{"formula": "triclinic Bi11Co2O20", "sg": "#1", "xc": "r²SCAN+U", "valence band edge splitting ΔEv between spin channels [eV]": 0.07, "spin splitting between the conduction band edges [eV]": 0.17}
{"formula": "hexagonal MnP2O7", "sg": "#176", "xc": "r²SCAN+U", "valence band edge splitting ΔEv between spin channels [eV]": 0.10, "spin splitting between the conduction band edges [eV]": 0.82}
{"formula": "hexagonal Ba3Fe2RhO9", "sg": "#186", "xc": "r²SCAN+U", "valence band edge splitting ΔEv between spin channels [eV]": 0.37, "spin splitting between the conduction band edges [eV]": 2.32}
{"formula": "monoclinic Cs2NaTiF6", "sg": "#12", "xc": "r²SCAN+U", "valence band edge splitting ΔEv between spin channels [eV]": 4.49, "spin splitting between the conduction band edges [eV]": 0.65}
{"formula": "Cs2NpPuSe4", "sg": "P2/m", "xc": "r²SCAN+rVV10", "valence band edge splitting ΔEv between spin channels [eV]": 1.73, "spin splitting between the conduction band edges [eV]": 0.74}
{"formula": "trigonal K3ThU2O9", "sg": "#156", "xc": "r²SCAN+U", "valence band edge splitting ΔEv between spin channels [eV]": 0.96, "spin splitting between the conduction band edges [eV]": 0.03}
{"formula": "rhombohedral GeTa3(PO4)6", "sg": "#146", "xc": "r²SCAN", "valence band edge splitting ΔEv between spin channels [eV]": 4.35, "spin splitting between the conduction band edges [eV]": 0.14}
{"formula": "rhombohedral K3Sc3NpTe8", "sg": "#166", "xc": "r²SCAN+rVV10", "valence band edge splitting ΔEv between spin channels [eV]": 0.23, "spin splitting between the conduction band edges [eV]": 0.70}
{"formula": "cubic K4CaPu3O12", "sg": "#229", "xc": "r²SCAN+U", "valence band edge splitting ΔEv between spin channels [eV]": 0.89, "spin splitting between the conduction band edges [eV]": 1.02}
{"formula": "orthorhombic K6FeCl8", "sg": "#71", "xc": "r²SCAN+U+rVV10", "valence band edge splitting ΔEv between spin channels [eV]": 0.86, "spin splitting between the conduction band edges [eV]": 0.60}
{"formula": "monoclinic CaNiSi4O10", "sg": "#3", "xc": "r²SCAN+U", "valence band edge splitting ΔEv between spin channels [eV]": 0.59, "spin splitting between the conduction band edges [eV]": 1.48}
{"formula": "monoclinic Rb2UBr5F", "sg": "#8", "xc": "r²SCAN+U", "valence band edge splitting ΔEv between spin channels [eV]": 1.06, "spin splitting between the conduction band edges [eV]": 0.86}
{"formula": "RbGd(SeO4)2", "sg": "C2/m", "xc": "r²SCAN", "valence band edge splitting ΔEv between spin channels [eV]": 0.02, "spin splitting between the conduction band edges [eV]": 0.10}
{"formula": "TlCrAsO6", "sg": "C2", "xc": "r²SCAN", "valence band edge splitting ΔEv between spin channels [eV]": 1.22, "spin splitting between the conduction band edges [eV]": 0.38}
{"formula": "monoclinic Rb3Ce2ScS6", "sg": "#12", "xc": "r²SCAN+rVV10", "valence band edge splitting ΔEv between spin channels [eV]": 2.01, "spin splitting between the conduction band edges [eV]": 0.10}
{"formula": "Mo(SO4)2", "sg": "P-1", "xc": "r²SCAN+U+rVV10", "valence band edge splitting ΔEv between spin channels [eV]": 1.02, "spin splitting between the conduction band edges [eV]": 1.21}